First-principles data

At the LDA level, a neutral barium-on-calcium antisite (BaCa) (next to 4 Ba, 6 Ca and 2 Sr) in Ca8Sr3Ba3 (P-1, triclinic) (28-atom cell, from the pure elements) (remark: doubtful: it includes the strain energy of another functional's geometry) shows a defect formation energy of -0.2 eV.
According to LDA, a neutral sulfur vacancy defect (VS) (site 1 of 2) in ordered CdS0.25Se0.75 (P3m1, trigonal) (48-atom cell, from the pure elements) (remark: doubtful: it includes the strain energy of another functional's geometry) has a defect formation energy of 3.3 eV.
According to HSE06, a neutral native arsenic interstitial (As(i)) in Y5LaAs6 (C2/m, monoclinic) (36-atom cell, from the pure elements) (remark: doubtful: it includes the strain energy of another functional's geometry) has a defect formation energy of 3.1 eV.
According to HSE06+D3(BJ), a neutral hydrogen vacancy defect (VH) (site 3 of 3) in LiH3NI (P2_1, monoclinic) (24-atom cell, from the pure elements) (remark: doubtful: it includes the strain energy of another functional's geometry) has a defect formation energy of 2.7 eV.
At the MACE-MPA-0 (machine-learned potential) level, a neutral palladium vacancy defect (VPd) (site 5 of 5) in GaPd14Mn (P4/mmm, tetragonal) (32-atom cell, from the pure elements) shows a defect formation energy of 1.2 eV.
At the LDA level, a neutral Ge-on-Sn antisite in SnGe6 (P-1) (28-atom cell, Ge-rich) shows a defect formation energy of 0.1 eV.
According to SevenNet-l3i5+D3(BJ) (machine-learned potential), a neutral nitrogen vacancy defect (VN) (site 2 of 4) in SnMg2GeN4 (Pc, monoclinic) (32-atom cell, from the pure elements) has a defect formation energy of 2.7 eV.
At the r2SCAN level, a neutral scandium-on-yttrium antisite (ScY) (site 3 of 3) in AlScY6N8 (R-3m, rhombohedral) (48-atom cell, from the pure elements) shows a defect formation energy of -0.4 eV.
At the HSE06 level, a neutral native copper interstitial (Cu(i)) in Cu6ScO8 (Fm-3m, cubic) (60-atom cell, from the pure elements) (remark: doubtful: it includes the strain energy of another functional's geometry) shows a defect formation energy of 2.0 eV.
According to r2SCAN, a neutral native tellurium interstitial (Te(i)) in Ag3Te (C2/m, monoclinic) (32-atom cell, Te-rich) (remark: doubtful: it includes the strain energy of another functional's geometry) has a defect formation energy of 2.9 eV.
According to MACE-MPA-0 (machine-learned potential), a neutral niobium-on-aluminum antisite (NbAl) (next to 8 Al, 3 Nb and 1 W) in Al12WNb2Ti (Cmm2, orthorhombic) (48-atom cell, from the pure elements) has a defect formation energy of 1.8 eV.
At the r2SCAN-L level, a neutral vanadium vacancy defect (Va(V)) (site 4 of 5) in MoV11 (Immm, orthorhombic) (24-atom cell, Mo-rich) (remark: doubtful: it includes the strain energy of another functional's geometry) shows a defect formation energy of 2.8 eV.
According to PBEsol, a neutral platinum-on-ruthenium antisite (PtRu) (next to 5 Pt and 7 Ru) in Pt3Ru5 (Cmm2, orthorhombic) (32-atom cell, Ru-rich) has a defect formation energy of -0.2 eV.
According to r2SCAN+D3(BJ)-ATM, a neutral phosphorus-on-gallium antisite (PGa) (site 3 of 3) in Ga3In3P2As4 (P3m1, trigonal) (48-atom cell, from the pure elements) (remark: doubtful) has a defect formation energy of 2.4 eV.
According to WC, a neutral Ga vacancy (next to 10 Ga and 2 Mg) in MgGa5 (R32) (24-atom cell, Ga-rich) (remark: doubtful: it includes the strain energy of another functional's geometry) has a defect formation energy of 0.4 eV.
At the HSE06 level, a neutral nickel vacancy defect (VNi) in GaNi2Y (P6_3/mmc, hexagonal) (32-atom cell, from the pure elements) (remark: doubtful: it includes the strain energy of another functional's geometry) shows a defect formation energy of 1.0 eV.
According to HSE06, a neutral cadmium vacancy defect (VCd) in AlCdCuS3 (Cm, monoclinic) (36-atom cell, from the pure elements) (remark: doubtful: it includes the strain energy of another functional's geometry) has a defect formation energy of 3.1 eV.
According to PBEsol, a neutral tantalum vacancy defect (VTa) (8-fold site) in AlMn5Ta4 (P4/mmm, tetragonal) (40-atom cell, from the pure elements) has a defect formation energy of 4.8 eV.
According to r2SCAN, a neutral zirconium vacancy defect (VZr) (next to 4 In and 8 Zr) in InZr6Hf (P4/mmm, tetragonal) (32-atom cell, from the pure elements) has a defect formation energy of 1.8 eV.
At the r2SCAN+D4 level, a neutral cesium vacancy defect (VCs) (site 2 of 2) in LiNa3Cs2As2 (Pm, monoclinic) (32-atom cell, from the pure elements) (remark: doubtful: it includes the strain energy of another functional's geometry) shows a defect formation energy of 1.7 eV.
According to r2SCAN+rVV10, a neutral Cd vacancy in Mg3Cd2ZnTe6 (P-4m2) (48-atom cell, from the pure elements) (remark: doubtful) has a defect formation energy of 3.1 eV.
According to BEEF-vdW, a neutral titanium-on-tellurium antisite (TiTe) in TiNa2TeO6 (R-3, rhombohedral) (40-atom cell, from the pure elements) (remark: doubtful) has a defect formation energy of -3.5 eV.
At the PBEsol level, a neutral vanadium vacancy defect (Va(V)) (site 2 of 5) in IrMoV14 (P4/mmm, tetragonal) (32-atom cell, from the pure elements) shows a defect formation energy of 2.5 eV.
At the HSE06 level, a neutral Co-on-Ni antisite in NiCo2Te4 (I41/amd) (28-atom cell, from the pure elements) (remark: doubtful: it includes the strain energy of another functional's geometry) shows a defect formation energy of 1.6 eV.
At the HSE06 level, a neutral palladium vacancy defect (VPd) in PdZr2Si2 (Immm, orthorhombic) (35-atom cell, from the pure elements) (remark: doubtful: it includes the strain energy of another functional's geometry) shows a defect formation energy of 3.0 eV.
According to HSE06, a neutral aluminum-on-gold antisite (AlAu) (8-fold site) in AlZn4Au3Ca2 (P-4m2, tetragonal) (30-atom cell, from the pure elements) (remark: doubtful: it includes the strain energy of another functional's geometry) has a defect formation energy of 0.5 eV.
At the r2SCAN+rVV10 level, a neutral sodium vacancy defect (VNa) (site 1 of 2) in MnPbNa2Br6 (R3, rhombohedral) (30-atom cell, from the pure elements) (remark: doubtful: it includes the strain energy of another functional's geometry) shows a defect formation energy of 3.9 eV.
According to PBEsol, a neutral rhodium vacancy defect (Va(Rh)) (next to 2 Ga, 8 Rh and 2 V) in GaRh6V (P4/mmm, tetragonal) (32-atom cell, from the pure elements) has a defect formation energy of 2.3 eV.
According to PET-OMat-S (machine-learned potential), a neutral tantalum vacancy defect (VTa) (next to 12 Co, 1 Mo and 3 Nb) in Co8MoNbTa2 (P3m1, trigonal) (36-atom cell, from the pure elements) has a defect formation energy of 2.5 eV.
According to PBEsol, a neutral yttrium-on-aluminum antisite (YAl) in Al3CuNiPdY3 (P3, trigonal) (27-atom cell, from the pure elements) has a defect formation energy of 1.3 eV.
At the BEEF-vdW level, a neutral germanium vacancy defect (VGe) (site 3 of 3) in ZnRh3La2Ge4 (P-4m2, tetragonal) (30-atom cell, from the pure elements) (remark: doubtful: it includes the strain energy of another functional's geometry) shows a defect formation energy of 1.4 eV.
At the r2SCAN level, a neutral germanium vacancy defect (VGe) (site 4 of 4) in ordered Ge0.8Si0.2 (C2/m, monoclinic) (30-atom cell, Si-rich) shows a defect formation energy of 3.1 eV.